[transition-state theory on r2SCAN+rVV10] clean TiN(100), reaction Ru(tmm)(CO)3 → Ru(tmm)(CO)2* + CO* (Ru(tmm)(CO)3 = tricarbonyl(trimethylenemethane)ruthenium) at a full inhibitor layer of butanethiol (bound by BuSH → C4H9S* + ½ H2; 5.6 per nm²), less one molecule per cell,, supercell area 1.78 nm², p_gas = 10 Pa (remark: not checked against measurements; a structure isn't fully relaxed; an upper limit; from a constrained structure, not a true saddle; the final products' energy is unknown; the inhibitors move aside, over an unknown barrier; the reference layer relaxed to a lower form; the true top may be higher; with estimated vibrations): log10(net TOF / s⁻¹) at 150 °C, without competing reactions = -28.5, log10(net TOF / s⁻¹) at 250 °C, without competing reactions = -23.5, log10(net TOF / s⁻¹) at 350 °C, without competing reactions = -20.1